Computed values

a-InGaZnO4 at a low density of 5.53 g/cm³, Ga atom (bonded to 4 O; 2.47 Å from the defect) at an O vacancy holding two H (charge +2; as one H on metal and a hydroxyl; the missing O was bonded to 2 In, 1 Ga and 1 Zn; nearest metals Ga at 1.7 Å, Zn at 2.0 Å, In at 2.6 Å, In at 2.9 Å and Ga at 3.1 Å) by HSE06 on r2SCAN geometries (remark: such values missed their lab check; a learned potential made the glass) => quadrupole coupling C_Q of ⁷¹Ga 39.3 MHz